Q: What does HSE06 give for AuLiTe (F-43m)?
A: The atomic volume is 22.2 Å³/atom.

Task: estimate the LDA result for Pb4Si3C (P3m1) (remark: without LO-TO splitting).
Answer: top zone-centre optical mode 496 cm^-1

Task: estimate the PET-MAD-S 1.6+D3(BJ) (machine-learned potential) result for As2OSeS (P1).
Answer: minimum optical phonon frequency ω_min at the Γ point (imaginary modes negative) 41.63 cm^-1

Q: What does PBEsol give for Pt4P3N5 (R3)?
A: The atomic volume is 11.5 Å³/atom.